Calculated properties

Gd2TlP2 (No. 36) | PBE+U | largest atomic spin magnetic moment: 7.060 μ_B